{"compound": "cubic CrAg3O4F", "space_group": "P-43m, #215", "method": "DFT-r2SCAN", "elastic constant (C11) [GPa]": 82.2, "elastic constant (C12) [GPa]": 73.5, "elastic constant (C44) [GPa]": 8.0}
{"compound": "La5SnSe4", "space_group": "I4/m", "method": "r2SCAN+rVV10", "reflectance (450 nm) [%]": 27, "reflectance (550 nm) [%]": 29, "reflectance (633 nm) [%]": 30, "reflectance (650 nm) [%]": 30}